formula	space group	system	theory	remark	result
MgSc2Ru	P4/mmm	on the lattice of MgSc2Zr	DFT (r2SCAN)	without LO-TO splitting	maximum zone-center phonon frequency (no LO-TO splitting) 267 1/cm
monoclinic Cd4SeTe3	Pm	-	bond-order (force field)	without LO-TO splitting	maximum zone-center phonon frequency (no LO-TO splitting) 208 1/cm
monoclinic Zn3AgAl2	Pm	-	DFT (PBEsol)	-	volume per atom 15.4 A^3/atom
LuInSe2	Cm	-	hybrid DFT (HSE06)	-	computed E_g^dir 2.198 eV; harmonic mean of the directional hole effective masses 0.224 m_e